Calculations on an ordered monolayer of the carboxylic acid C11H5F17O2 (R-COOH → RCOO* + ½ H2, R = 1H,1H,2H,2H-perfluorodecyl) on clean Nb(110) (3.72 molecules per nm², 2 per cell) with optB88-vdW on rev-vdW-DF2 geometries (remark: this kind of calculation missed its lab check; such changes were mostly too negative; noisy by about 0.05 eV; a carboxylate has bent over, and binds through its carbon too) yield a work function shift relative to the uncoated surface of 1.11 eV.
Calculations on bulk AlN (P63mc) in which sulfur occupies 2.78% of the nitrogen positions (impurity density 1.3×10²¹ cm⁻³) (periodic array of neutral dopants, at the undoped r2SCAN lattice, site symmetry m, no spin-orbit coupling) with HSE06 on r2SCAN geometries (remark: not checked against measurements; other states lie between the host-like edges) yield a calculated doped-minus-undoped band gap difference using the host-like band edges of 0.061 eV and an energy separation of filled and empty bands in the doped crystal at the calculated k-points of 1.270 eV.
Calculations on Si replacing B adjacent to a N-site vacancy in boron nitride (space group F-43m) (charge 0, spin 1, about C3v symmetry, nucleus: B with 4 N at 1.55 to 1.57 Å, 4.22 Å from the atom with the most spin, mean of 6 alike) with DD-PBE0 on HSE06 geometries yield an isotropic component of the boron-11 hyperfine interaction of 6.09 MHz, an axial part b of the boron-11 hyperfine tensor (where A∥ = a + 2b) of 1.02 MHz, a ¹¹B quadrupolar coupling constant CQ of -0.08 MHz and a local spin population from Voronoi analysis of 0.014 electrons.
Calculations on diffusion of the interstitial F along the Σ5 (310)[001] symmetric tilt grain boundary in θ-CuAl2 with RPBE (remark: not checked against measurements) yield an activation energy for migration along [001] of 0.23 eV, an activation energy for migration along [1-30] of 1.30 eV, an excess migration barrier over bulk for the easiest direction of -0.04 eV and a migration barrier in the easiest direction minus the bulk's, plus the segregation energy of -0.10 eV.
With harmonic transition-state theory on r2SCAN+rVV10//rev-vdW-DF2, we obtain for the reaction SiH4* + Cl* → SiH3* + HCl* on Co/Si-terminated CoSi2(110) (remark: the same calculation in rev-vdW-DF2 missed its lab check on barriers; only an estimate, as no saddle converged; a reactant or product has no intact minimum) a log10 kb (s⁻¹ per site, unit coverages) at 300 °C of 7.2.
With harmonic transition-state theory on RPBE//rev-vdW-DF2, we obtain for *MoOCl4 → *MoOCl3 + *Cl on Mo(110) predosed with chlorine to 8.0 atoms nm⁻² (1.12 nm² cell) (remark: the layer rearranges into a higher form than its reference, and a lower one may exist; any barrier to entering the layer is left out; only an estimate, as no saddle converged) a log10 of the unblocked reaction probability per gas-surface encounter at 300 °C (no blocking by the layer) of -20.0.
Calculations on hydrogen interstitial near the heterointerface of an amorphous ZrO2 film on amorphous Al2O3 (0.3 Å into the amorphous Al2O3 from interface 2, bonded to 1 O at charge +1, bonded to 2 Zr at charge -1) with r2SCAN (remark: one site in one model; the H stays a proton, with its electrons on the stack's own atoms; the same calculation in HSE06 missed its lab check) yield a Hubbard U of the defect level, U_eff, with q = 0 as the middle charge state of -2.97 eV.
Calculations on the reaction B-O + CH3OH → B-OCH3 + H-O of one molecule with one B-O bond in BPSG oxide with atomic ratios B/Si = 3/14 and P/Si = 2/14 (simulation cell Si28B6P4O75) (lowest found in a search over such bonds) with r2SCAN+rVV10 (remark: this method missed its lab check on reaction energies; the glass is a bond-switching model) yield a reaction energy relative to the gas-phase molecule and the pristine glass (negative = exothermic) of -0.95 eV.